Simulation summary

According to PBEsol ΔSCF on r2SCAN+rVV10 geometries, an N atom (in C6H18HfN3; bonded to 2 C and Hf) of the adsorbed product of the step O-H* + HfCp(NMe2)3 → O-Hf(NMe2)3* + CpH on hydroxylated m-HfO2(-111) with terminal and bridging OH coverages of 2.3 and 2.3 nm⁻² (coverage 0.76 per nm²) (remark: not checked against measurements; the product may have lower forms) has a N 1s CLS referenced to N bonded to 2 C and Hf in free CpHf(NMe2)3, average of 3 like atoms of -0.21 eV.